## indium bismuthide in Pmmn, (0 1 0) slab, 16.9-Å-thick slab
HISS+SOC results
density of states within about 0.2 eV of the Fermi level: 0.403 states/eV per atom

## yttrium rhodium gallium silicide (YRh2GaSi) in P4/nmm, (1 0 0) slab, 6.1-Å-thick slab
hybrid DFT (HSE06) results
density of states within about 0.2 eV of the Fermi level: 0.295 states/eV per atom

## Sc-Fe-Ga compound Sc4FeGa3 in P4/mmm, (1 1 0) slab, 6.8-Å-thick slab
DFT (r2SCAN) results
density of states within about 0.2 eV of the Fermi level: 0.766 states/eV per atom
spin polarisation near the Fermi level: -20.14 %
largest spin moment on one atom: 2.833 μB

## BaY3Ru in Pmma
DFT-PBEsol results
density of states within about 0.2 eV of the Fermi level: 0.871 states/eV per atom
shear modulus (Hill average): 22.03 GPa
Young's modulus (Hill average): 52.96 GPa
Poisson's ratio (Hill average): 0.202
longitudinal speed of sound in a polycrystal: 3.330 km/s
transverse speed of sound in a polycrystal: 2.034 km/s